First-principles data

We ran DFT (r2SCAN) on MnCuGdGe2 (I-4m2, no. 119) (-3.6% biaxial strain in the (100) plane, other dimensions held) and found that its near-Fermi-level density of states (DOS, window half-width ≈ 0.2 eV) is 0.401 states/eV per atom, its spin polarization ratio near the Fermi energy is -36.27 %, its maximum local spin moment is 7.188 μ_B, its strain energy is 37.88 meV atom⁻¹ and its half-trace of the in-plane stress tensor (compression negative) is -10.39 GPa.